When the (0001) face of Pt7Pd2 (P-31m) (film thickness 6.8 Å) is calculated with WC, the DOS within ~0.2 eV of EF is 2.412 states/eV per atom.
When Fe3Al2B2 (Cmmm) is calculated with HISS, the DOS within ~0.2 eV of EF is 0.209 states/eV per atom, the spin polarization near the Fermi level is -35.43 % and the maximum local spin moment is 2.147 μ_B.
We ran DFT-r2SCAN on the (101) face of Hf3Ru2Pd (P4/mmm) (film thickness 12.1 Å) and found that its DOS within ~0.2 eV of EF is 0.621 states/eV per atom.
When a slab cut parallel to the (010) plane of Au6Ag5Sn (approximately 9 Å in thickness, {11-20}-oriented in the parent hexagonal frame, palladium in place of the outermost silver) is calculated with DFT-r2SCAN (remark: doubtful), the DOS within ~0.2 eV of EF is 0.333 states/eV per atom.